DFT results

DFT-LDA gives Pb2CdMgO4 (P4mm, no. 99) (at p = 2 GPa) a V/N of 15.6 Å³/atom.
DFT (PBEsol) gives ZnCdLi2P2 (R3m, no. 160) (under biaxial strain of +2% in the (0001) plane) a V/N of 17.3 Å³/atom.